Crystal, Symmetry, Case, Method, Remark, Result
NbSiAs, P4/nmm, (001) in-plane biaxial strain of -1.2%, PBEsol, -, density of states within about 0.2 eV of the Fermi energy 0.191 states/eV per atom; free-carrier plasma energy averaged over all directions 2.101 eV; unscreened plasma energy in the basal plane 2.215 eV; Drude plasma frequency for light polarized along c 1.853 eV; direction-averaged ρλ 48.59 10⁻¹⁶ Ω m²; ρ_0λ within the basal plane 42.61 10⁻¹⁶ Ω m²
Li6BiSb, Pmmn, 2 + 2 superlattice, r²SCAN, doubtful, average electron effective mass 0.35 m0
Al2W3HfC2, P3m1, -, r²SCAN, -, density of states within about 0.2 eV of the Fermi energy 0.356 states/eV per atom; arithmetic mean of the Voigt and Reuss shear moduli 125.0 GPa; polycrystalline Young's modulus (Hill) 311.4 GPa; C11 344.1 GPa; C12 101.8 GPa; C13 151.6 GPa
delafossite copper aluminum oxide, R-3m, -, PET-OMat-S (machine-learned potential), -, arithmetic mean of the Voigt and Reuss shear moduli 74.34 GPa; polycrystalline Young's modulus (Hill) 194.0 GPa; C11 279.0 GPa; C12 70.86 GPa; C13 81.66 GPa; C33 526.9 GPa